| formula | system | theory | remark | energy of the doublet relative to the sextet [kJ/mol] | energy of the quartet relative to the sextet [kJ/mol] |
|---|---|---|---|---|---|
| gaseous Fe(acac)3 | acac: acetylacetonato | ωB97M(2)//PBE0-D3(BJ) | a ground state's spin is unsure | -22.7 | 40.4 |